Calculated properties

m-Hf0.5Zr0.5O2 (-111) slab in vacuum (P21/c, 6 cation layers), plane-by-plane Hf–Zr alternation, no passivation, Nd_Hf ×2 and V_O ×1 per 44 Å², dopants in the outermost cation plane
functional: r²SCAN+rVV10
remark: not checked against measurements
average ECN of Nd: 5.45
average Nd bond length: 2.329 Å
mean QTAIM charge of Nd: 2.15 e
smallest neodymium–neodymium spacing: 3.59 Å
minimum Nd–oxygen vacancy separation: 2.02 Å
bond-vector change averaged over bonds far from the dopants: 0.01 Å